DFT results

tavorite LiFeSO₄F was studied in r2SCAN+rVV10, where its largest spin moment on one atom equals 3.540 μB.